First-principles data

Within DFT (r2SCAN), Ca3(BO3)As (P63/mmc) is found to have a frequency of the most intense Raman mode of 282 cm^-1, a percent area of the most intense Raman band of 67, a scattering efficiency of the most intense Raman band of 120 ×10⁻⁹ per cm per sr, a Raman scattering efficiency integrated over the whole spectrum of 180 ×10⁻⁹ per cm per sr and an isotropic average of the electronic dielectric tensor of 4.75.

Within r2SCAN+SOC, free carriers (electrons) in MoW₂Te₄Se₂ (P3m1) (remark: The undoped crystal's own electrons and holes change the coefficient by 10 μV/K or more up to 10¹⁸ per cm³ at 300 K, up to 10¹⁹ at 600 K and up to 10²⁰ at 900 K, and the second set's often at heavier doping and lower temperature too. Those values hang on the gap, and on giving electrons and holes the same relaxation time. r2SCAN usually makes a gap too narrow. HSE06 gives these bands a gap of 0.38 eV) is found to have a thermoelectric power (TEP) at 300 K with doping of 1e+18 per cubic centimetre of -382 uV/K, a thermoelectric power (TEP) at 300 K with doping of 1e+19 per cubic centimetre of -264 uV/K, a thermoelectric power (TEP) at 300 K with doping of 1e+20 per cubic centimetre of -80 uV/K and a thermoelectric power (TEP) at 300 K with doping of 1e+21 per cubic centimetre of -30 uV/K.